Computed values

r²SCAN with HSE06 band edges gives the holmium/c-BN(110) interface (remark: this method failed its lab check; 4f levels left out) a Φ_Bn of 3.16 eV and a Φ_Bp of 2.62 eV.
r²SCAN with HSE06 band edges gives the Cu2As/gallium nitride (000-1) interface (remark: this method failed its lab check) a Φ_Bn of 2.19 eV and a Φ_Bp of 0.96 eV.